Calculated properties

CsBiSI2 (space group P21/m, monoclinic) by r2SCAN meta-GGA -> total magnetic moment per atom 0.00 Bohr magnetons per atom
La4Cu3ReO12 (space group P63/mmc, hexagonal) by r2SCAN meta-GGA -> calculated energy band gap 0.00 eV
Rb2NaGaAs2 (space group Pccm, orthorhombic) by rev-vdW-DF2 -> total magnetic moment per atom 0.00 Bohr magnetons per atom
I6BrCl (space group P1, triclinic) by HSE06+D3 -> calculated minimum direct energy gap 1.90 eV, mass density 4.73 g/cc
Na4HgIn2Ga (space group P-4m2) by r2SCAN meta-GGA -> mass density 5.35 g/cc, decomposition energy (negative if stable) 27 meV/atom, cohesive energy (E_coh) 1.76 eV/atom, electronic DOS g(E_F) 0.22 per eV per atom
sodium niobate (space group Pna21, orthorhombic) by r2SCAN meta-GGA -> total magnetic moment per atom 0.00 Bohr magnetons per atom
MnCoIrSi (space group P4/nmm, tetragonal) by r2SCAN meta-GGA -> V/N 12.2 Å^3/atom
Tb11IrGa3 (space group Fm-3m, cubic) by a learned potential, on a structure that the potential relaxed and DFT didn't -> MLIP-relaxed volume (no DFT relaxation) 26.13 Å^3/atom, MLFF formation energy E_form of the MLFF-optimised structure without DFT re-optimisation -0.379 eV/atom, MLP-predicted formation energy with respect to competing phases for a structure relaxed by the MLP only, without DFT 76 meV/atom
NaAgCrO4 (space group I-4, tetragonal) by GGA-PBE -> ΔH_f -1.51 eV/atom
anti-Ruddlesden-Popper Ca4P2O by r2SCAN meta-GGA -> mass density 2.61 g/cc, decomposition energy (negative if stable) -34 meV/atom, cohesive energy (E_coh) 4.47 eV/atom
CALYO (space group Cmcm, orthorhombic) by r2SCAN meta-GGA -> total magnetic moment per atom 0.00 Bohr magnetons per atom
O3-sodium chromite (space group R-3m, rhombohedral) by HSE06 hybrid DFT -> ΔH_f -2.18 eV/atom [experimental value: formation enthalpy -876.5 kJ/mol (hexagonal, 298 K)]